Calculated properties

Y4ZnS3 [I4/mmm]; r2SCAN; heat of formation: -1.80 eV atom⁻¹
Y3ONS2 [R3m]; HSE06; heat of formation: -2.52 eV atom⁻¹